[r²SCAN] hexagonal LiZnSb: energy of formation = -0.46 eV per atom
[r2SCAN+D3(BJ)] rhombohedral Sb2Te3 [R-3m], +0.8% uniaxial deformation along [1-100]: calculated band gap = 0.27 eV [measured: unstrained Sb2Te3 (tetradymite, R-3m): band gap 0.3 eV (298 K)]
[HSE06] Hf2Ti2C [P-3m1]: lowest optical phonon at the zone centre (negative if imaginary) = 88.84 cm⁻¹
[r²SCAN] Al3As2Sb [P31m]: lowest optical phonon at the zone centre (negative if imaginary) = 66.17 cm⁻¹, mean lattice thermal conductivity at 300 K = 37.17 W/(m K), lattice thermal conductivity across the c axis at 300 K = 38.21 W/(m K), lattice thermal conductivity along the c axis at 300 K = 35.08 W/(m K), mean lattice thermal conductivity at 300 K with a single isotope of each element = 37.83 W/(m K)